{"compound": "bare Au(111)", "system": "surface Au atom (bonded to 9 Au, and to N of the adsorbate; 0.2 Å above the adsorbate-free surface's top heavy atom; one of 2 alike) beside the adsorbed product of the step SiMe3(NMe2) → SiMe3* + NMe2*, coverage 0.86 per nm²", "method": "r2SCAN on r2SCAN+rVV10 geometries", "remark": "the real surface's full reconstruction is left out; the product may have lower forms", "ground-state QTAIM charge of Au [e]": 0.10, "Bader charge of Au with the core hole (hole charge included) [e]": 0.43, "spread of the Au 4f7/2 initial-state shifts across like atoms (highest minus lowest) [eV]": 0.13}